Formula & Symmetry & System & Functional & Remark & Result \\
\hline
ordered Hf0.5Zr0.5O2 & Cmmm & In_{Hf} center, dopant-favourable growth limit, (Δμ_In, Δμ_Hf) = (-2.98, -9.21) eV with respect to the elements & r2SCAN with HSE06 band edges & the host itself is unstable; the chemical potentials are unsure; the defect may not keep this charge in a larger cell; not checked against measurements & ΔEf(q = -2) with the Fermi energy at the VBM 7.99 eV; ΔEf(q = -3) with the Fermi energy at the VBM 13.70 eV \\
amorphous oxide with a metal composition of In:Ga:Zn = 4:2:3 & - & O atom (bonded to 2 Ga and 2 Zn; 2.70 Å from the defect) at an O vacancy (charge +2; the missing O was bonded to 1 In, 1 Ga and 2 Zn; nearest metals Zn at 2.3 Å, Zn at 2.3 Å, Ga at 2.9 Å, Ga at 3.2 Å and In at 3.7 Å) & r²SCAN & such values missed their lab check; a learned potential made the glass; includes a lasting rearrangement of the glass & ¹⁷O quadrupole coupling C_Q (eQV_zz/h) 3.91 MHz; EFG asymmetry parameter η 0.23 \\
wurtzite Al0.75Sc0.25N with 4.17% Zn and 4.17% Hf on the cation sublattice & - & fully relaxed, single Al32Sc12Hf2Zn2N48 SQS & LDA & the same calculation in r2SCAN+rVV10 missed its lab check & k_t² 21.6 % \\
2H-MoS2 & - & H_{i}–F_{S} pair, 2H polytype, at the measured lattice, charge 0, Cs symmetry, local vibrational mode: the highest of 3, mainly a stretch of Mo-H & HSE06 & - & harm. freq. 2122 cm⁻¹ \\
migration of atomic carbon out toward the Al-terminated (001) face of θ-phase CuAl2 & - & 1.4 C/nm², most stable site at 2.15–4.3 Å depth → most stable site at depth ≤ 2.15 Å & BEEF-vdW + harmonic transition-state theory on rescaled rev-vdW-DF2 geometries and vibrations & not checked against measurements & log₁₀[k(200 °C)/s⁻¹] 7.5; log₁₀[k(300 °C)/s⁻¹] 8.5; log₁₀[k(400 °C)/s⁻¹] 9.1 \\
defect complex V_O + 2 H near the heterointerface of an amorphous SiO2 film on amorphous InGaZnO4 & - & a-SiO2 side of interface 1, d = 1.6 Å & HSE06 & one site in one model; a nearby site is lower; a lower state of another sort isn't counted; includes a wider rearrangement of the stack; not checked against measurements & EB (positive = exothermic binding) from 2 atomic H, same charge +1 on both sides of the reaction 3.76 eV \\
CoAl intermetallic & Pm-3m & freestanding 1.2-nm-thick (110)-oriented thin film, 6-atomic-layer slab, ordered F adsorption on the top side at a coverage of 8.9 × 10¹⁴ atoms/cm², conduction along [001] at 300 K & PBEsol & not checked against measurements & conductance per unit width in the ballistic limit 9.15 G₀/nm; Sharvin conductance per unit cross section GSh/A 0.592 ×10¹⁵ S/m²; ballistic conductance per unit area relative to bulk 1.22; electrical conductivity normalized to the bulk value for the same constant relaxation time 0.780; G_bal/G_bal,clean along the same crystal direction 0.883 \\
a free-standing (110) film of 4 cation layers cut from non-polar orthorhombic (Pbcn) ZrO2 & - & indexed on a 5.0 × 5.6 × 5.2 Å cell, with 3 H2O taken up on each face per 39 Å² cell & LDA on r2SCAN+rVV10 geometries & not checked against measurements; the Pbcn crystal isn't quite a minimum; it may have no barrier to the lower form; only metastable & ΔE vs. bulk m-phase (P21/c) and free H2O at 0 K 1.8 meV per cation \\
cubic BAs & - & P_{i} center, chemical potentials referenced to the elemental phases & HSE06 & a lower state may be missing; not checked against measurements & ΔEf(q = +1) with the Fermi energy at the VBM 6.21 eV; ΔEf(q = 0) with the Fermi energy at the VBM 6.90 eV \\
bare Ru(0001) surface & - & reaction Hf(NMe2)4 → C8H23HfN4* + H* (by C-H scission; Hf(NMe2)4 = tetrakis(dimethylamido)hafnium) at a full inhibitor layer of chlorotrimethylsilane (bound by SiMe3Cl → SiC3H8Cl* + ½ H2; 1.9 per nm²), in-plane cell area 1.57 nm², pressure of the gas 10 Pa & transition-state theory on r2SCAN+rVV10 & not checked against measurements; an unconfirmed saddle; assumes that the H is carried off; other bonds change too; the inhibitors move aside, over an unknown barrier; with estimated vibrations & log10(net TOF / s⁻¹) at 150 °C, without competing reactions 4.1; log10(net TOF / s⁻¹) at 250 °C, without competing reactions 4.1; log10(net TOF / s⁻¹) at 350 °C, without competing reactions 4.0 \\
3-atom Mo cluster on Mo(110), with half a layer of O in threefold hollows (2×1) & - & most stable structure found, including reactions with the surface & r2SCAN+rVV10 & it reacts with the surface, and a lower structure may well be missing & shortest Mo-Mo bond length in the cluster 2.66 Å; minimum distance to surface O atoms 1.98 Å; Σq_Bader over the cluster atoms 2.08 e; total Hirshfeld spin moment of the cluster 0.0 μB; E_adh, frozen free-cluster reference (positive = bound) 12.20 eV \\
InGaZnO4 in the amorphous phase & - & O atom (bonded to 1 In and 2 Ga; to 1 In, 2 Ga and 1 Zn without the defect; 2.72 Å from the defect) at an O vacancy holding one H (charge -1; as H on metal; the missing O was bonded to 1 In, 1 Ga and 1 Zn; nearest metals Zn at 2.0 Å, In at 2.1 Å, Ga at 2.2 Å, Ga at 2.6 Å and Ga at 2.9 Å) & LAK on r2SCAN geometries & such values missed their lab check; a learned potential made the glass; it may ionize in a larger cell; metals trap two of the electrons, and in HSE06 such forms are almost never as stable as charge +1 & ¹⁷O quadrupole coupling C_Q (eQV_zz/h) 4.51 MHz \\
Bi atom adsorbed on the surface of a freestanding 1T-ZrS2 monolayer & - & - & rev-vdW-DF2 & such values missed their lab check & transition level ε(0/-) measured from the VBM 1.29 eV; transition level ε(0/-) measured down from the CBM -0.15 eV; (0/-1) transition level referenced to vacuum -5.30 eV \\
bare (111) facet of bixbyite-structured Y2O3 & - & ligand transfer O* + SOCl2 → O-SOCl* + Cl*, which hands Cl to a top Y atom (originally bonded to 5 O), lateral cell area of 1.94 nm² & r2SCAN+rVV10 & - & chlorine-yttrium distance in the transition-state geometry, for the bond that forms 2.74 Å; sulfur-oxygen distance in the transition-state geometry, for the bond that forms 1.69 Å; S-Cl separation at the saddle point (bond broken in the reaction) 2.52 Å; ν_imag of the transition state (lower bound) 90 cm⁻¹ \\
N on O's site in amorphous In-Ga-Zn oxide (In:Ga:Zn = 3:1:2) & - & at an O site originally bonded to Ga at 1.95 Å, In at 2.08 Å, In at 2.19 Å, In at 2.27 Å, Fermi level at the conduction band minimum, against ½N2 and ½O2 & HSE06 & a learned potential made the glass; not checked against measurements, and a related check on crystals missed; one site in one model & formation energy in charge state +1 4.67 eV; formation energy in charge state -1 3.56 eV \\
initially clean MgO(100) with 8.5 adsorbed HCl molecules per nm² & - & removal of one surface atom as MgCl2(g), lateral cell area of 1.41 nm² & r2SCAN+rVV10 & not checked against measurements; a rebuilt layer, which a real surface needn't reach; an upper bound & E_removal (easiest site found, any ligands from the surface) 3.55 eV \\
titanium nitride TiN & Fm-3m & freestanding [111]-oriented nanowire, 0.94 nm in diameter,, longitudinal transport at 300 K, one 54-atom Ti27N27 unit per period & r²SCAN & not checked against measurements; magnetic here, unlike the bulk, perhaps spuriously; functionals differ widely on its moments; the k-mesh may miscount a channel & ballistic conductance for a Fermi level shift of -0.2 eV 3.39 G₀; ballistic conductance for a Fermi level shift of -0.1 eV 2.29 G₀; ballistic conductance for a Fermi level shift of +0.1 eV 2.02 G₀; ballistic conductance for a Fermi level shift of +0.2 eV 2.56 G₀ \\
Si(100)-(2×1), with one OH and one H on each dimer, and every OH on the same side of the row & - & Cl atom (bonded to Al; one of 3 alike) of intact adsorbed AlCl3, coverage 0.85 per nm² & HSE06 ΔSCF on r2SCAN+rVV10 geometries & not checked against measurements & EB(Cl 2p3/2) − EB(Cl 2p3/2, Cl bonded to Al in AlCl3 gas) -2.95 eV \\
L21 MgNi2Sn & - & r²SCAN geometry & PBEsol & - & Fermi velocity averaged over the Fermi surface 6.95 ×10⁵ m/s \\
reaction Ir(MeCp)(cod)(g) + 37/2 H2(g) → Ir(s) + 14 CH4(g) & - & cod: 1,5-cyclooctadiene & rev-vdW-DF2 & this method missed its lab check, putting depositions too far uphill & E_elec(products) − E_elec(reactants) -14.79 eV; free energy change of the reaction at 200 °C, 1 bar of each gas -10.08 eV; free energy change of the reaction at 300 °C, 1 bar of each gas -9.65 eV; free energy change of the reaction at 400 °C, 1 bar of each gas -9.15 eV \\
orthorhombic Pca2_1 ZrO2 with Al and Y on 6.25% and 6.25% of the cation sites and compensating V_O on 3.12% of the O sites & - & cell and ions relaxed to zero stress, single Zr28Al2Y2O62 SQS cell, single-domain state, 1 along the long axis, 3 along P measured from the fluorite phase & LDA & not checked against measurements; a more distorted form of the stress-free polar phase is lower & elastic tensor component C44 72 GPa; elastic tensor component C55 59 GPa; elastic tensor component C66 103 GPa \\
amorphous oxide with a metal composition of In:Ga:Zn = 1:1:4 & - & O atom (bonded to 1 In, 1 Ga and 1 Zn; 2.96 Å from the defect) at an O vacancy holding one H (charge -1; as H on metal; the missing O was bonded to 1 Ga and 3 Zn; nearest metals Ga at 1.7 Å, Zn at 2.0 Å, Zn at 2.5 Å, Zn at 2.6 Å and Zn at 3.3 Å) & HSE06 on r2SCAN geometries & such values missed their lab check; a learned potential made the glass; it may ionize in a larger cell; metals trap two of the electrons, and in HSE06 such forms are almost never as stable as charge +1; includes a lasting rearrangement of the glass & ¹⁷O quadrupole coupling C_Q (eQV_zz/h) 5.22 MHz \\
gas-phase reaction ZrCl(NH2)3 → Zr(NH2)3 + Cl & - & - & ωB97M(2)//PBE0-D3(BJ) & not checked against measurements & DH_298 (bond dissociation enthalpy) 507.8 kJ mol⁻¹ \\
amorphous oxide with a metal composition of In:Ga:Zn = 2:1:1 & - & O atom (bonded to 2 In and 1 Ga; 2.50 Å from the defect) at an O vacancy holding one H (charge +1; as H on metal; the missing O was bonded to 1 In and 2 Ga; nearest metals Ga at 1.8 Å, In at 2.0 Å, Ga at 2.7 Å, Zn at 3.2 Å and In at 3.3 Å) & r²SCAN & not checked against measurements; a learned potential made the glass; without the cell's charged background, about 0.2 eV higher per unit of positive charge; with the core hole its sign may differ & O 1s binding energy shift without final-state effects, relative to the O average in the defect-free film -0.23 eV; ΔEB(O 1s, initial state) with respect to the same site in the defect-free cell -0.14 eV \\